Computed values

r2SCAN+rVV10 run on CuRb₃Cl₄ (Pmn2₁, No. 31) finished: Cu–Cl nearest-neighbor distance = 2.23 Å, Rb–Cl nearest-neighbor distance = 3.13 Å
r²SCAN run on Fe₅B₂As (I4/mcm, No. 140) finished: nearest-neighbour B–B distance = 1.82 Å, Fe–B nearest-neighbor distance = 2.13 Å, Fe–As nearest-neighbor distance = 2.43 Å
r2SCAN+rVV10 run on BiCaSr (P4/nmm, No. 129) finished: Ca–Bi nearest-neighbor distance = 3.37 Å, Sr–Bi nearest-neighbor distance = 3.47 Å
r2SCAN+rVV10 run on Bi₂NaKCl₈ (P2/m, No. 10) finished: Bi–Cl nearest-neighbor distance = 2.66 Å, Na–Cl nearest-neighbor distance = 2.73 Å, K–Cl nearest-neighbor distance = 2.99 Å
r²SCAN run on Ir₃Rh₃Cr₂ (Pmmm, No. 47) finished: Cr–Ir nearest-neighbor distance = 2.68 Å, Rh–Ir nearest-neighbor distance = 2.68 Å, nearest-neighbour Rh–Rh distance = 2.68 Å
r²SCAN run on InPt₆Pd₂ (P4₂/mnm, No. 136) finished: Pd–In nearest-neighbor distance = 2.77 Å, nearest-neighbour Pt–Pt distance = 2.78 Å
r²SCAN run on Sn₂Ag₂ScY (P3m1, No. 156) finished: Ag–Sn nearest-neighbor distance = 2.77 Å, Sc–Ag nearest-neighbor distance = 2.97 Å, Y–Ag nearest-neighbor distance = 3.02 Å
r2SCAN+rVV10 run on AcNdNa₂Te₄ (P2/m, No. 10) finished: Nd–Te nearest-neighbor distance = 3.19 Å, Na–Te nearest-neighbor distance = 3.22 Å, Ac–Te nearest-neighbor distance = 3.30 Å
r²SCAN run on SrHf4(AsO4)6 (R-3) finished: As–O nearest-neighbor distance = 1.67 Å, Hf–O nearest-neighbor distance = 2.01 Å, Sr–O nearest-neighbor distance = 2.60 Å
r2SCAN+rVV10 run on Pb₂SrI₆ (C2/m, No. 12) finished: Pb–I nearest-neighbor distance = 3.23 Å, Sr–I nearest-neighbor distance = 3.27 Å
r²SCAN run on PdPtAl (P63/mmc) finished: Pd–Al nearest-neighbor distance = 2.47 Å, nearest-neighbour Pt–Pt distance = 2.75 Å
r2SCAN+rVV10 run on PuCe₃K₃Se₈ (R3̄m, No. 166) finished: Pu–Se nearest-neighbor distance = 2.90 Å, Ce–Se nearest-neighbor distance = 2.94 Å, K–Se nearest-neighbor distance = 3.30 Å